- Ni-Hg compound Ni7Hg (Fm-3m): PBEsol density of states within about 0.2 eV of the Fermi level 1.420 states/eV per atom, spin polarisation near the Fermi level -71.68 %, largest spin moment on one atom 0.565 μB
- Co-Zn compound CoZn5 (R32): N12 density of states within about 0.2 eV of the Fermi level 0.430 states/eV per atom
- Sc-La-Pt-Al compound ScLaPt2Al2 (P-3m1): PBEsol density of states within about 0.2 eV of the Fermi level 0.686 states/eV per atom
- WVC2 (R-3m): r2SCAN+SOC density of states within about 0.2 eV of the Fermi level 0.520 states/eV per atom, mean Fermi velocity 5.721 10⁵ m/s
- Ge5Sn (P3m1): r2SCAN+rVV10 density of states within about 0.2 eV of the Fermi level 0.032 states/eV per atom
- In5P2AsN2 (R3m): r2SCAN+SOC density of states within about 0.2 eV of the Fermi level 0.068 states/eV per atom
- Ir-Rh-Al compound Ir2RhAl3 (Cmmm), (001) biaxial strain, ε = +1%: HSE06 density of states within about 0.2 eV of the Fermi level 0.172 states/eV per atom, energy relative to the unstrained cell 3.746 meV/atom, mean in-plane stress, positive in tension 4.433 GPa
- W-Mo-Ru-Cu compound W2Mo4RuCu (Pmmm): PBEsol density of states within about 0.2 eV of the Fermi level 1.086 states/eV per atom